Computed values

According to DFT-r2SCAN, Cr3Gd2O12 (space group Pba2) has a modulus of elasticity in shear of 29 GPa and a Young's modulus E of 71 GPa. According to r2SCAN+U, titanite-type MnO5Si2 has a modulus of elasticity in shear of 72 GPa and a Young's modulus E of 187 GPa.